Simulation summary

When Hf2Sn [I4/mmm, No. 139] is calculated with MACE-MPA-0 (machine-learned potential), the ΔE_f is -0.29 eV atom⁻¹.
We ran EAM (force field) on MoWFe2Pt4 [P4/mmm] (1 + 1 superlattice) and found that its Hill-averaged shear modulus G_H is 49.87 GPa, its Hill-averaged Young's modulus is 138.1 GPa, its stiffness matrix element C11 is 315.0 GPa, its stiffness matrix element C12 is 119.5 GPa, its stiffness matrix element C13 is 179.6 GPa and its stiffness matrix element C33 is 218.0 GPa.
We ran GGA-PBEsol on PuSn2 [P6/mmm, No. 191] and found that its mass density is 10.75 g/cm³, its average nearest-neighbor distance is 3.059 Å, its lattice parameter a is 5.234 Å, its c-axis length is 3.134 Å and its mean bond length at the Sn site for 3-fold coordination is 3.022 Å.
We ran r²SCAN+SOC on Hf4Ga2BC [R3m, No. 160] (m/n superlattice, m = 1, n = 1) and found that its electronic DOS in a window of about ±0.4 eV centered on the Fermi energy is 0.508 states/eV per atom.
When AuInGeSe2S2 [C2, No. 5] (m/n superlattice, m = 3, n = 3) is calculated with MS0 (remark: doubtful: it includes the strain energy of another functional's geometry), the ΔE_f is -0.29 eV atom⁻¹.
We ran PET-OMAD-S (machine-learned potential) on Hf2CuPd [P21/m, No. 11] (m/n superlattice, m = 2, n = 2) and found that its ΔE_f is -0.42 eV atom⁻¹.
We ran MS2 on Ta4FeCo [I422, No. 97] and found that its electronic DOS in a window of about ±0.4 eV centered on the Fermi energy is 0.979 states/eV per atom.
We ran GGA-PBEsol on La2Y2GePTe2 [Cmmm, No. 65] (m/n superlattice, m = 3, n = 3) and found that its electronic DOS in a window of about ±0.4 eV centered on the Fermi energy is 0.353 states/eV per atom.
We ran r²SCAN on Ga2AsP [Pmc21, No. 26] (m/n superlattice, m = 1, n = 1) and found that its hole conductivity effective mass (directional harmonic mean) is 0.238 m_e.
We ran LAK on NaLiTiCrSe4 [P2, No. 3] (m/n superlattice, m = 2, n = 2) and found that its magnetization M is 0.50 μB/atom.
We ran MACE-MPA-0 (machine-learned potential) on MgCu2SnSe4 [P-42m, No. 111] and found that its ΔE_f is -0.52 eV atom⁻¹.
When TiCu2 [P6/mmm] is calculated with r²SCAN, the ΔE_f is -0.10 eV atom⁻¹.
When PbSn2S2Te [Cmc21, No. 36] is calculated with PET-MAD-S 1.6 (machine-learned potential), the mean atomic volume is 30.9 A^3/atom.
We ran GGA-PBEsol on Sr2Ag2Bi2Se3S3 [P-1] (2 + 2 superlattice) and found that its hole conductivity effective mass (directional harmonic mean) is 1.276 m_e.
When SrNi2GaSi [P4/nmm, No. 129] is calculated with r²SCAN, the electronic DOS in a window of about ±0.4 eV centered on the Fermi energy is 0.653 states/eV per atom.
When RhAuCd2In2 [P4mm, No. 99] (m/n superlattice, m = 1, n = 1) is calculated with PBEsol+DMFT, the maximum long-time d-shell magnetic moment in the paramagnetic phase is 0.039 μ_B, the largest instantaneous d-shell moment m_inst is 1.056 μ_B and the m*/m_band is 1.040.